Simulation summary

Within TASK, C_O+F near the a-SiO2/a-InGaZnO4 interface (model 2) (a-InGaZnO4 side of interface 1, d = 1.9 Å) (remark: one site in one model; shallow levels aren't counted; includes a wider rearrangement of the stack; its depth differs with its charge) is found to have a most stable defect charge state with the Fermi energy at the amorphous InGaZnO4 valence-band edge of 5 e and a thermodynamically stable charge state for E_F at the a-InGaZnO4 CBM of 1 e.
Within r2SCAN, an O vacancy with 2 neighboring O replaced by 2 N, near the a-Al2O3/a-InGaZnO4 interface (a-Al2O3 side of interface 2, d = 0.4 Å) (remark: one site in one model; shallow levels aren't counted; involves a charge at which two N have bonded as N2 or its anion; the defect moves or rebonds away from this site; includes a wider rearrangement of the stack) is found to have a most stable defect charge state with the Fermi energy at the amorphous InGaZnO4 valence-band edge of 6 e.
an O vacancy with added 2 F near the interface of amorphous HfO2 on amorphous InGaZnO4 (5.7 Å into the amorphous HfO2 from interface 1) was studied in r2SCAN (remark: one site in one model; shallow levels aren't counted; includes a wider rearrangement of the stack), where its most stable defect charge state with the Fermi energy at the amorphous InGaZnO4 valence-band edge equals 2 e and its thermodynamically stable charge state for E_F at the a-InGaZnO4 CBM equals 0.00 e.